Computed values

crystal & case & method & remark & result \\
\hline
O vacancy in the near-interface region of SiO₂ on strained Si₀.₇₅Ge₀.₂₅(001) (matched to Si) & 0.9 Å into the Si0.75Ge0.25 from interface 1, total charge +1, reaction: Si-H-Si → Si-Si + H on a nearby anion & HISS & one path at one site in one model; not checked against measurements & forward barrier 1.98 eV; reverse barrier 1.15 eV; reaction energy (final less initial state) 0.83 eV \\
host Si-O bond close to the interface of an amorphous SiO₂ film on amorphous InGaZnO₄ & 0.1 Å into the amorphous InGaZnO4 from interface 2, total charge 0, reaction: Si-O + HF → Si-F + H-O & HISS & one path at one site in one model; may include a change elsewhere in the stack; not checked against measurements & forward barrier 1.41 eV; reverse barrier 1.15 eV; reaction energy (final less initial state) 0.26 eV \\
an O vacancy near the interface of SiO2 on the polar faces of 4H-SiC & 0.9 Å into the amorphous SiO2 from interface 1, the Si face, (0001), of 4H-SiC against SiO2, total charge 0, reaction: Si-Si + H2 → Si-H + H-Si & DFT-r2SCAN & one path at one site in one model; may include a change elsewhere in the stack; not checked against measurements & forward barrier 1.46 eV; reverse barrier 2.33 eV; reaction energy (final less initial state) -0.87 eV \\
oxygen vacancy near the a-HfO₂/a-InGaZn₄O₇ interface & 6.6 Å into the amorphous InGaZn4O7 from interface 2, total charge 0, reaction: the O vacancy + H2 → 2 H on its cations & RPBE & one path at one site in one model; not checked against measurements & forward barrier 0.88 eV; reverse barrier 0.98 eV; reaction energy (final less initial state) -0.10 eV \\
regular O site near the interface between amorphous In₃GaZn₂O₈ and amorphous Al₂O₃ on top of it & 0.1 Å into the amorphous In3GaZn2O8 from interface 1, total charge +1, reaction: O-H → H on another O, sought towards the channel's middle & DFT-HSE06 & one path at one site in one model; not checked against measurements & forward barrier 0.43 eV; reverse barrier 0.74 eV; reaction energy (final less initial state) -0.31 eV \\
a Ge dangling bond (backed by three Ge) near the interface of Al2O3 on Ge(001) & 0.6 Å into the Ge from interface 2, the lower (001) face of Ge against Al2O3, total charge 0, reaction: Ge• + H2 → Ge-H + H & DFT-r2SCAN & one path at one site in one model; the released atom ends up bonded, not free; an end point may not be fully relaxed; not checked against measurements & forward barrier 1.40 eV \\
a Si dangling bond (backed by three N) near the interface of Si3N4 on the polar faces of GaN & 5.1 Å into the amorphous Si3N4 from interface 2, the N face, (000-1), of GaN against Si3N4, total charge 0, reaction: Si• + HF → Si-F + H & LC-ωPBE & one path at one site in one model; the start was held apart, and is no minimum; a higher saddle may be missing; more than one step, with one saddle converged; the path dips below its start; not checked against measurements & forward barrier 0.43 eV \\
threefold-coordinated N with a dangling bond (bonded to three Ga) near the SiO₂/GaN(11̄00) interface & 0.7 Å into the GaN from interface 2, total charge 0, reaction: N• + H2 → N-H + H & DFT-HSE06 & one path at one site in one model; not checked against measurements & forward barrier 0.22 eV; reverse barrier 0.68 eV; reaction energy (final less initial state) -0.46 eV \\
oxygen vacancy near the a-HfO₂/a-InGa₃Zn₂O₈ interface & 0.9 Å into the amorphous HfO2 from interface 2, total charge +1, reaction: H in the O vacancy → the vacancy + H on a nearby anion & HISS & one path at one site in one model; not checked against measurements & forward barrier 1.78 eV \\
oxygen vacancy near the a-Al₂O₃/a-InGa₃Zn₂O₈ interface & 6.7 Å into the amorphous InGa3Zn2O8 from interface 2, total charge +2, reaction: H in the O vacancy + H on a nearby anion → the vacancy + H2 & DFT-r2SCAN & one path at one site in one model; the reactants have a lower arrangement; not checked against measurements & forward barrier 1.16 eV; reaction energy (final less initial state) 1.04 eV \\
regular Hf-O bond near the interface of amorphous HfO2 on monolayer WS2 & 2.2 Å into the amorphous HfO2 from interface 1, total charge 0, reaction: Hf-O + H2 → Hf-H + H-O & HSE06+D3(BJ) & one path at one site in one model; not checked against measurements & forward barrier 0.65 eV; reverse barrier 0.23 eV; reaction energy (final less initial state) 0.42 eV \\
regular Hf-O bond near the interface of monoclinic HfO2(001) on amorphous SiO2 & 0.3 Å into the monoclinic HfO2 from interface 1, total charge 0, reaction: Hf-O + NH3 → Hf-NH2 + H-O & DFT-r2SCAN & one path at one site in one model; not checked against measurements & forward barrier 2.22 eV; reverse barrier 0.75 eV; reaction energy (final less initial state) 1.47 eV \\
a Si dangling bond (backed by three Si) near the interface of Si2N2O on Si(001) & 1.0 Å into the Si from interface 2, total charge 0, reaction: Si• + H2 → Si-H + H & HISS & one path at one site in one model; the released atom ends up bonded, not free; an end point may not be fully relaxed; the same calculation in HSE06 missed its lab check & forward barrier 0.88 eV \\
near-interface Si dangling bond with two O and one Si back-bonds at SiO₂ on Si(110) & 1.4 Å into the amorphous SiO2 from interface 1, total charge 0, reaction: Si• + NH3 → Si-NH2 + H & HISS & one path at one site in one model; the released atom ends up bonded, not free; an end point may not be fully relaxed; more than one step, with one saddle converged; not checked against measurements & forward barrier 0.20 eV \\
V_O defect in the vicinity of the interface between Al₂O₃ and the Ga-terminated (001) surface of GaAs & 5.8 Å into the amorphous Al2O3 from interface 1, the upper cation-terminated (001) face of GaAs against Al2O3, total charge +1, reaction: H in the O vacancy → the vacancy + H on a nearby anion & DFT-HSE06 & one path at one site in one model; an end point may not be fully relaxed; not checked against measurements & forward barrier 2.20 eV; reverse barrier 0.39 eV; reaction energy (final less initial state) 1.81 eV \\
an O vacancy near the interface of amorphous Al2O3 on bixbyite In2O3(001) & 0.0 Å into the bixbyite In2O3 from interface 1, total charge +2, reaction: H in the O vacancy + H on a nearby anion → the vacancy + H2 & DFT-r2SCAN & one path at one site in one model; not checked against measurements & forward barrier 1.30 eV; reverse barrier 0.11 eV; reaction energy (final less initial state) 1.19 eV \\
an O vacancy near the interface of amorphous Al2O3 on amorphous InGaZnO4 & 1.4 Å into the amorphous Al2O3 from interface 2, total charge 0, reaction: the O vacancy + H2 → 2 H on its cations & HISS & one path at one site in one model; not checked against measurements & forward barrier 1.40 eV; reverse barrier 2.24 eV; reaction energy (final less initial state) -0.84 eV \\
As dangling bond backed by one As atom, one Ga atom and one In atom near the Al₂O₃ interface with the As-terminated (001) face of In₀.₅Ga₀.₅As & 1.4 Å into the In0.5Ga0.5As from interface 2, the lower As-terminated (001) face of In0.5Ga0.5As against Al2O3, total charge 0, reaction: As• + NH3 → As-NH2 + H & HISS & one path at one site in one model; the bonds that change differ from those named; the released atom ends up bonded, not free; not checked against measurements & forward barrier 1.00 eV \\
an O vacancy near the interface of amorphous La2O3 on amorphous SiO2 & 0.5 Å into the amorphous La2O3 from interface 1, total charge +1, reaction: H in the O vacancy → the vacancy + H on a nearby anion & DFT-HSE06 & one path at one site in one model; may include a change elsewhere in the stack; not checked against measurements & forward barrier 1.26 eV; reverse barrier 0.89 eV; reaction energy (final less initial state) 0.37 eV \\
an O vacancy near the interface of orthorhombic Hf0.5Zr0.5O2(100) on amorphous SiO2 & 0.3 Å into the orthorhombic Hf0.5Zr0.5O2 from interface 1, total charge 0, reaction: the O vacancy + H2 → 2 H on its cations & DFT-HSE06 & one path at one site in one model; the bonds that change differ from those named; the reactants have a lower arrangement; not checked against measurements & forward barrier 0.91 eV; reaction energy (final less initial state) -0.81 eV \\
Si2=N• dangling bond near the Si₄O₅N₂/Si(001) interface & 3.7 Å into the amorphous Si4O5N2 from interface 2, total charge 0, reaction: N-H + H′2 → N-H′ + HH′ & DFT-r2SCAN & one path at one site in one model; not checked against measurements & forward barrier 3.28 eV; reverse barrier 3.14 eV; reaction energy (final less initial state) 0.14 eV \\
oxygen vacancy near the a-Al₂O₃/a-InGaZn₄O₇ interface & 2.6 Å into the amorphous InGaZn4O7 from interface 2, total charge +1, reaction: H in the O vacancy → the vacancy + H on a nearby anion & DFT-r2SCAN & one path at one site in one model; not checked against measurements & forward barrier 1.65 eV \\
an O vacancy near the interface of amorphous HfO2 on amorphous In3GaZn2O8 & 6.3 Å into the amorphous In3GaZn2O8 from interface 2, total charge 0, reaction: the O vacancy + H2 → 2 H on its cations & HISS & one path at one site in one model; may include a change elsewhere in the stack; not checked against measurements & forward barrier 0.75 eV; reverse barrier 1.29 eV; reaction energy (final less initial state) -0.54 eV \\
an O vacancy near the interface of amorphous HfO2 on amorphous In2O3 & 0.0 Å into the amorphous HfO2 from interface 1, total charge +2, reaction: H in the O vacancy + H on a nearby anion → the vacancy + H2 & DFT-r2SCAN & one path at one site in one model; an end point may not be fully relaxed; may include a change elsewhere in the stack; the start differs between HSE06 and r2SCAN; not checked against measurements & forward barrier 0.74 eV; reaction energy (final less initial state) 0.52 eV \\
Si• with Ge, O and Si back bonds near the interface of HfO₂/SiO₂ on Si₀.₇₅Ge₀.₂₅(001) coherently strained to Si & 0.6 Å into the Si0.75Ge0.25 from interface 1, the upper (001) face of Si0.75Ge0.25 against SiO2, total charge 0, reaction: among the atoms of Si-Cl + H2O, a step that breaks Si-Cl and O-H and forms Si-O, Hf-Cl and O-H & RPBE & one path at one site in one model; a more direct path may be much lower; not checked against measurements & forward barrier 2.17 eV; reverse barrier 4.23 eV \\
a Si dangling bond (backed by two Si and one O) near the interface of HfO2/SiO2 on Si(001) & 0.6 Å into the Si from interface 1, the upper (001) face of Si against SiO2, total charge 0, reaction: Si-H → bare Si + H on a nearby anion & HISS & one path at one site in one model; the same calculation in HSE06 missed its lab check & forward barrier 3.52 eV \\
near-interface Si dangling bond with three C back-bonds at Al₂O₃/4H-SiC(0001) & 0.8 Å into the 4H-SiC from interface 1, the Si face, (0001), of 4H-SiC against Al2O3, total charge 0, reaction: Si• + HF → Si-F + H & RPBE & one path at one site in one model; a route with other bond changes is lower; not checked against measurements & forward barrier 0.78 eV; reverse barrier 0.72 eV \\
threefold-coordinated N with a dangling bond (bonded to three Ga) near the Al₂SiO₅/GaN(0001) interface & 1.1 Å into the GaN from interface 2, the N face, (000-1), of GaN against Al2SiO5, total charge 0, reaction: N• + H2 → N-H + H & DFT-HSE06 & one path at one site in one model; the start was held apart, and is no minimum; the released atom ends up bonded, not free; a doubtful saddle; no saddle lies above both ends; not checked against measurements & forward barrier 0.00 eV \\
host Zn-O bond close to the interface of an amorphous HfO₂ film on amorphous InGaZnO₄ & 0.4 Å into the amorphous HfO2 from interface 1, total charge 0, reaction: Zn-O + H2O → Zn-OH + H-O & HISS & one path at one site in one model; not checked against measurements & forward barrier 1.56 eV; reverse barrier 1.88 eV; reaction energy (final less initial state) -0.32 eV \\
threefold-coordinated N with a dangling bond (bonded to three Ga) near the Al₂O₃/GaN(0001) interface & 1.0 Å into the GaN from interface 2, the N face, (000-1), of GaN against Al2O3, total charge +1, reaction: among the atoms of N-H + H on an anion, a step that breaks N-H, O-H, Al-O, Al-O and Al-O and forms N-H, O-Al and O-H & DFT-HSE06 & one path at one site in one model; a more direct path may be much lower; more than one step, with one saddle converged; the reactants have a lower arrangement; not checked against measurements & forward barrier 0.87 eV \\